DFT results

Compound & Space group & System & Functional & Remark & Result & measured \\
\hline
MgSrPdAg & R3m & - & r²SCAN+D3(BJ) & - & density of states N(E) averaged over approximately E$_{F}$ ± 0.2 eV 0.348 states/eV per atom; Fermi-surface average of v$_{F}$ 8.021 10⁵ m/s & - \\
intermetallic Sc$_{2}$ZnAl & Fm$\bar{3}$m, #225 & - & rVV10 & - & density of states N(E) averaged over approximately E$_{F}$ ± 0.2 eV 0.649 states/eV per atom; Fermi-surface average of v$_{F}$ 3.275 10⁵ m/s & - \\
Heusler NbRu$_{2}$Ga & Fm$\bar{3}$m, #225 & - & DFT-LDA & - & density of states N(E) averaged over approximately E$_{F}$ ± 0.2 eV 0.076 states/eV per atom & - \\
scandium ruthenium germanide ScRuGe & P$\bar{6}$2m, #189 & - & hybrid DFT (HSE06) & - & density of states N(E) averaged over approximately E$_{F}$ ± 0.2 eV 0.179 states/eV per atom & - \\
ordered TiCuSiAs$_{0.5}$P$_{0.5}$ & P4mm, #99 & - & hybrid DFT (HSE06) & - & density of states N(E) averaged over approximately E$_{F}$ ± 0.2 eV 0.205 states/eV per atom; Hill shear modulus 88.97 GPa; aggregate Young's modulus Y (VRH) 220.5 GPa; C$_{11}$ 276.7 GPa; C$_{12}$ 103.0 GPa; C$_{13}$ 82.64 GPa & - \\
intermetallic Ta$_{4}$Mo$_{3}$ & R$\bar{3}$m, #166 & - & AM05 & - & density of states N(E) averaged over approximately E$_{F}$ ± 0.2 eV 0.737 states/eV per atom & - \\
ordered BiTe$_{0.5}$S$_{0.5}$ & R3m, #160 & - & OFR2 & - & density of states N(E) averaged over approximately E$_{F}$ ± 0.2 eV 0.453 states/eV per atom; Fermi-surface average of v$_{F}$ 6.828 10⁵ m/s & - \\
lanthanum rhodium germanide LaRhGe$_{3}$ & I4mm, #107 & - & hybrid DFT (HSE06) & - & density of states N(E) averaged over approximately E$_{F}$ ± 0.2 eV 0.250 states/eV per atom & - \\
intermetallic PdPtIn$_{2}$ & Fm$\bar{3}$m, #225 & - & HSE12s & - & density of states N(E) averaged over approximately E$_{F}$ ± 0.2 eV 0.263 states/eV per atom; Fermi-surface average of v$_{F}$ 13.30 10⁵ m/s & - \\
intermetallic W$_{2}$CoIr$_{3}$ & R$\bar{3}$m, #166 & fixed Nb$_{2}$CoIr$_{3}$ cell & DFT-LDA & - & density of states N(E) averaged over approximately E$_{F}$ ± 0.2 eV 1.369 states/eV per atom; spin polarisation near the Fermi level -13.38 %; maximum local spin moment 0.832 μB & - \\
intermetallic BaMg$_{4}$Ga$_{2}$Sn & P4/mmm, #123 & - & DFT (r2SCAN) & - & density of states N(E) averaged over approximately E$_{F}$ ± 0.2 eV 0.323 states/eV per atom & - \\
Ge & - & - & DFT-LDA & - & density of states N(E) averaged over approximately E$_{F}$ ± 0.2 eV 0.017 states/eV per atom; Hill shear modulus 50.44 GPa; aggregate Young's modulus Y (VRH) 122.8 GPa; C$_{11}$ 121.7 GPa; C$_{12}$ 47.51 GPa; C$_{44}$ 61.96 GPa & shear modulus 54.5 GPa (isotropic aggregate from single-crystal elastic data), Young's modulus 132 GPa, C11 128.53 GPa (single crystal, 293 K, high purity), C12 48.3 GPa (diamond, 300 K), C44 66.8 GPa (diamond cubic, single crystal, 298 K, n-type, 45 ohm cm) \\
tungsten aluminum selenide WAlSe$_{4}$ & Cmmm, #65 & - & r²SCAN-L & - & density of states N(E) averaged over approximately E$_{F}$ ± 0.2 eV 0.688 states/eV per atom & - \\
intermetallic Rh$_{3}$Al$_{5}$ & Cmm2, #35 & - & DFT (r2SCAN) & - & density of states N(E) averaged over approximately E$_{F}$ ± 0.2 eV 0.388 states/eV per atom & - \\
strontium lead arsenide SrPbAs & Cmcm, #63 & - & MS-B86bl & - & density of states N(E) averaged over approximately E$_{F}$ ± 0.2 eV 0.357 states/eV per atom & - \\
Ga4N3P & P3m1 & - & DFT (PBEsol) & - & density of states N(E) averaged over approximately E$_{F}$ ± 0.2 eV 0.061 states/eV per atom & - \\
intermetallic W$_{3}$V & Cmmm, #65 & - & HISS & - & density of states N(E) averaged over approximately E$_{F}$ ± 0.2 eV 0.344 states/eV per atom; Fermi-surface average of v$_{F}$ 7.013 10⁵ m/s & - \\
intermetallic MoNi & Pmma, #51 & fixed MoIr cell & DFT (r2SCAN) & - & density of states N(E) averaged over approximately E$_{F}$ ± 0.2 eV 0.996 states/eV per atom; Fermi-surface average of v$_{F}$ 2.921 10⁵ m/s & - \\
TiNbMo6 & P4/mmm & - & DFT (PBEsol) & - & density of states N(E) averaged over approximately E$_{F}$ ± 0.2 eV 0.597 states/eV per atom; Hill shear modulus 101.3 GPa; aggregate Young's modulus Y (VRH) 267.4 GPa; C$_{11}$ 374.1 GPa; C$_{12}$ 209.6 GPa; C$_{13}$ 155.3 GPa & - \\
intermetallic ZrRuAl$_{2}$ & Cmcm, #63 & - & MS2 & - & density of states N(E) averaged over approximately E$_{F}$ ± 0.2 eV 0.834 states/eV per atom & - \\
Ge$_{3}$C & C2/m, #12 & - & DFT (PBEsol) & - & density of states N(E) averaged over approximately E$_{F}$ ± 0.2 eV 0.071 states/eV per atom; Hill shear modulus 71.91 GPa; aggregate Young's modulus Y (VRH) 174.3 GPa; Poisson's ratio ν$_{H}$ in the Hill approximation 0.212; empirically estimated Vickers hardness 10.86 GPa; longitudinal wave velocity of the polycrystalline aggregate 5.891 km/s & - \\
intermetallic LaAl$_{4}$ & I4/mmm, #139 & - & DFT (PBEsol) & - & density of states N(E) averaged over approximately E$_{F}$ ± 0.2 eV 0.491 states/eV per atom; Hill shear modulus 30.04 GPa; aggregate Young's modulus Y (VRH) 79.45 GPa; C$_{11}$ 99.23 GPa; C$_{12}$ 61.97 GPa; C$_{13}$ 56.73 GPa & - \\
intermetallic Au$_{2}$AgZn & P4/mmm, #123 & pressurized to 16 GPa & DFT (PBEsol) & - & density of states N(E) averaged over approximately E$_{F}$ ± 0.2 eV 0.257 states/eV per atom; Fermi-surface average of v$_{F}$ 12.13 10⁵ m/s & - \\
rubidium sodium zinc fluoride Rb$_{2}$NaZnF$_{6}$ & Fm$\bar{3}$m, #225 & - & WC & doubtful: the average over energy may be far from the value at the Fermi level itself, and can even change the other way & density of states N(E) averaged over approximately E$_{F}$ ± 0.2 eV 0.860 states/eV per atom & - \\